Calculated properties

Calculations on Ta<sub>3</sub>Ru<sub>4</sub>Al (P4/mmm) with rSCAN yield an average DOS within approximately ±0.4 eV of the Fermi level of 0.537 states/eV per atom.
Calculations on the (001) surface of Ni4InSn6 (I-42m) (9.4 Å film) with DFT-PBEsol yield a surface formation energy of 0.66 J m⁻².
Calculations on As substituting for O in Ba2ZrSnO6 (Fm-3m) (1 in 24) with r²SCAN+D3(BJ) yield a substitution energy of 8.75 eV.
Calculations on a sheet of ZrSn2Se6 (R-3) (1 layer) with BEEF-vdW yield an ionization potential of 6.36 eV.
Calculations on a calcium atom occupying an yttrium lattice site (site 1 of 3) in Y<sub>3</sub>Sc<sub>2</sub>InN<sub>6</sub> (C2) (1 in 9) with DFT-PBEsol yield a computed widest band gap in the vicinity of the Fermi level of 0.786 eV and a computed occupied-unoccupied gap of 0.000 eV.
Calculations on a neutral lanthanum vacancy (next to 4 Pd and 8 Si) in La<sub>2</sub>PdSi<sub>3</sub> (Fmmm) (24-atom cell, from the pure elements) with DFT-r2SCAN yield an E<sub>form</sub> of 4.16 eV.
With EV93, we obtain for the (010) surface plane of Rb<sub>2</sub>NiS<sub>2</sub> (Immm) (10.7 Å film) (remark: doubtful: the gap is so narrow that the bands may be crossed or inverted) a computed band-gap energy of 0.04 eV.
With DFT-HSE06, we obtain for Fe substituting for Cu (site 1 of 2) in Cu3Si (Pmmn) (1 in 24) an average DOS within approximately ±0.4 eV of the Fermi level of 0.217 states/eV per atom, a spin polarization P close to the Fermi level of -1.56 %, a net magnetic moment of the simulation cell (spin only) of 2.683 μB and a highest spin moment of any atom of 2.810 μB.
With DFT-HSE06, we obtain for the (100) surface plane of Sc<sub>3</sub>Mo<sub>4</sub> (I4/mmm) (4.8 Å film) a computed band-gap energy of 0.00 eV.
With HISS, we obtain for the (010) surface plane of RuIrCo<sub>3</sub> (Imm2) (3.5 Å film) (remark: doubtful) a workfunction of 4.40 eV.
Calculations on RbKZrCl6 (I-4) with DFT-PBEsol yield a cell volume per atom of 28.6 Å³ per atom.
With PBEsol+DMFT, we obtain for a neutral molybdenum vacancy in Mo<sub>2</sub>Si<sub>3</sub>C<sub>5</sub> (Cm) (30-atom cell) a largest persistent d-electron local moment in the paramagnet of 0.305 μB and a max. instantaneous d moment of 1.771 μB.
Calculations on Cd<sub>3</sub>HgS<sub>4</sub> (Pm-3m) with mTASK yield a reflectance R at λ = 589 nm of 21.14 %, a refractive index at 589 nm of 2.697, a refractive index at 193 nm of 1.422 and an absorption index k at 193 nm of 2.135.
With DFT-r2SCAN, we obtain for a neutral iridium-on-nickel antisite (site 6 of 7) in IrNi<sub>14</sub>Ga (Amm2) (48-atom cell) an average DOS within approximately ±0.4 eV of the Fermi level of 1.091 states/eV per atom, a spin polarization P close to the Fermi level of -60.79 %, a net magnetic moment of the simulation cell (spin only) of 29.23 μB and a highest spin moment of any atom of 0.808 μB.
Calculations on a cadmium atom occupying an aluminum lattice site (next to 4 Pt) in Pt<sub>2</sub>CuAl<sub>3</sub> (P-4m2) (1 in 12) with DFT-r2SCAN yield a lattice parameter a of 4.190 Å, a lattice parameter c of 11.64 Å, a ⟨d⟩ from the doped site to its 4 NNs of 2.680 Å and a relative change in volume per atom of 1.620 %.
With SevenNet-l3i5+D3(BJ) (machine-learned potential), we obtain for a neutral magnesium vacancy (site 1 of 4) in Mg<sub>4</sub>Sn<sub>3</sub>Ge<sub>3</sub>O<sub>16</sub> (P3m1) (26-atom cell, from the pure elements) an E<sub>form</sub> of 8.83 eV.
With DFT-PBEsol, we obtain for HgSb<sub>2</sub>S<sub>2</sub>Cl<sub>2</sub> (C2/m) a cell volume per atom of 26.4 Å³ per atom.
Calculations on an iron atom occupying a silicon lattice site in zircon-type HfSiO<sub>4</sub> (1 in 8) with r²SCAN+rVV10 yield a net magnetic moment of the simulation cell (spin only) of 4 μB and a highest spin moment of any atom of 3.048 μB.
With DFT-r2SCAN, we obtain for the (10-10) surface plane of Zr<sub>2</sub>VCo<sub>3</sub> (P6<sub>3</sub>/mmc) (4.3 Å film) (remark: doubtful) a total magnetic moment per atom of 0.30 μ_B/atom.
With BEEF-vdW, we obtain for Sc<sub>2</sub>Co<sub>4</sub>MgZn (Amm2) a computed band-gap energy of 0.00 eV.
With PBEsol+DMFT, we obtain for Na<sub>4</sub>NiPtSe<sub>4</sub> (Cm) a largest persistent d-electron local moment in the paramagnet of 0.029 μB and a max. instantaneous d moment of 0.929 μB.
With SG4, we obtain for a neutral Al-on-Rh antisite in LaRhPd2Al4 (R-3m) (32-atom cell) an average DOS within approximately ±0.4 eV of the Fermi level of 0.475 states/eV per atom.
Calculations on Cs<sub>3</sub>Ag<sub>3</sub>As<sub>2</sub> (R-3m) with WC yield a cell volume per atom of 31.4 Å³ per atom.
Calculations on a neutral beryllium-on-zinc antisite (site 1 of 2) in MgBeZn<sub>2</sub>Te<sub>4</sub> (P3m1) (32-atom cell) with DFT-r2SCAN yield a mean radial displacement of the defect's first coordination shell (positive outward) of -0.128 Å and a largest displacement of a host atom of 0.156 Å.